DFT results

transition state for the gas-phase protolysis reaction MoO2BrI + HI → MoO2I2 + HBr, singlet pathway by ωB97X-D3(BJ) → incipient H–Br bond distance 1.81 Å, MBO of the forming H–Br bond 0.34
Si(OEt)4 adsorbed on hydroxylated monoclinic HfO2(001), with 7.6 bridging OH per nm², 0.95 intact molecules per nm² by RPBE-D3//r²SCAN+rVV10 (remark: not checked against measurements) → Ead (negative values indicate attraction to the surface) -1.28 eV
amorphous In-Ga oxide (In:Ga = 2:1), O atom (bonded to 2 In and 2 Ga; 3.39 Å from the defect) at an O vacancy holding one H (charge +1; as H on metal; the missing O was bonded to 2 In and 1 Ga; nearest metals Ga at 1.9 Å, In at 2.3 Å, In at 2.6 Å, In at 3.2 Å and In at 3.4 Å) by HSE06 on r²SCAN geometries (remark: such values missed their lab check; a learned potential made the glass) → ¹⁷O NMR quadrupolar coupling parameter C_Q 2.51 MHz
perovskite BaTiO3 with 4 K for Ba and 4 Ta for Ti in 8 formula units, one quasi-random cell, stress-free, space group Cc, pseudocubic axes a ≤ b ≤ c by PBEsol (remark: not checked against measurements) → lattice parameter a 3.985 Å, b 4.006 Å, cell parameter along the c axis 4.006 Å, volume per formula unit 63.96 Å3, average cation–anion–cation bond angle between linked octahedra 175.4 °, greatest deviation of any interaxial angle from 90° 0.1 °
non-crystalline In–Ga–Zn oxide with [In]:[Ga]:[Zn] = 1:1:4, Zn atom (bonded to 5 O; to 4 O without the defect; 3.95 Å from the defect) at interstitial H (charge -1; as H on metal; nearest metals Zn at 1.6 Å, Zn at 1.8 Å, Zn at 2.7 Å, Zn at 3.0 Å and Ga at 3.1 Å) by HSE06 on r²SCAN geometries (remark: such values missed their lab check; a learned potential made the glass; usually not the lowest form at this charge) → ⁶⁷Zn quadrupole coupling C_Q (eQV_zz/h) 16.3 MHz
the gas-phase abstraction Ru(CH3)Cp(CO)2 + NH2 → Ru(CH2)Cp(CO)2 + NH3 by transition-state theory with Eckart tunneling on ωB97M-V//ωB97X-D3(BJ) (remark: not checked against measurements) → base-10 logarithm of the high-pressure-limit probability of reaction per collision at 100 °C -6.3, base-10 logarithm of the high-pressure-limit probability of reaction per collision at 200 °C -5.9, base-10 logarithm of the high-pressure-limit probability of reaction per collision at 300 °C -5.6, base-10 logarithm of the high-pressure-limit probability of reaction per collision at 400 °C -5.4
wz-ZnO with Ce and compensating vacancies on 4.17% and 4.17% of the cation lattice sites, respectively, cell relaxed to zero stress, single Zn44Ce2O48 SQS, all units switched together via the layered hexagonal phase by r²SCAN+rVV10 (remark: not checked against measurements; includes an atom's hop to another site) → activation barrier for ferroelectric switching 116.4 meV per formula unit, ΔE(reversed − initial), same dopant site occupancy 10.4 meV per formula unit, ½ΔP on switching, c-axis component 88.6 μC/cm2
V_S–Te_S vacancy–substitution complex, coplanar, in isolated monolayer 2H-MoS2 by HSE06 (remark: such sites, shapes and spins missed their lab check) → total spin magnetisation (q = +1) 1 Bohr magnetons, nearest-neighbor Te–Mo distance in charge state +1 2.69 Å, Bader charge of Te for the defect in charge state +1 -0.12 e, total spin magnetisation (q = 0) 0.0 Bohr magnetons, nearest-neighbor Te–Mo distance in charge state 0 2.68 Å, Bader charge of Te for the defect in charge state 0 -0.14 e
polar orthorhombic (Pca21) HfO2 with Sc on 6.25% of the cation sites and compensating vacancies on 1.56% of the O sites, (001) film at +2% biaxial strain, one quasi-random Hf30Sc2O63 cell, lowest unconstrained path found for polarization reversal in 32 formula units by r²SCAN+rVV10 → V/N_cation at the transition state 34.28 Å3, computed bandgap energy (at the transition state) 4.13 eV
amorphous In-Ga-Zn oxide (In:Ga:Zn = 2:1:2), O atom (bonded to 2 Ga and 1 Zn at 1.81 to 1.98 Å), defect-free, quenched sample 5 by r²SCAN with semicore states (remark: such values missed their lab check; a learned potential made the glass; the sign means little, as η is near 1) → ¹⁷O NMR quadrupolar coupling parameter C_Q -4.54 MHz
bare Ir(111) surface, W atom (in Cl4W; bonded to 4 Cl, and to 2 Ir of the surface) of the adsorbed product of the step WCl5 → WCl4* + Cl*, adsorbed at a surface density of 0.98 × 10¹⁴ per cm² by RPBE ΔSCF on r²SCAN+rVV10 geometries (remark: not checked against measurements; the product may have lower forms; about the mean of a spin-split line; less sure for a transition metal in a compound) → XPS chemical shift of W 4f7/2 vs. W bonded to 6 F in WF6(g) (adsorbate-free surface work function added) -7.44 eV
H-free amorphous silicon oxycarbide with 9 at.% C (Si42C10O64 model), reaction Si-C + CH3OH → Si-OCH3 + H-C of one molecule with one Si-C bond, r(Si–C) = 2.05 Å, one bond selected for low ETS, attacked Si CN = 2 (O) + 2 (C), leaving C CN = 4 (Si), θ(Si–C–Si) = 100°/101°/113° to this bond by rev-vdW-DF2 on r²SCAN+rVV10 geometries (remark: barely checked against measurements; the glass is a bond-switching model; probably about 0.2 eV too low, to judge by coupled cluster on molecules) → transition-state energy relative to the gas-phase molecule and pristine glass 0.30 eV, activation energy relative to the molecule's lowest-energy state next to the bond 0.81 eV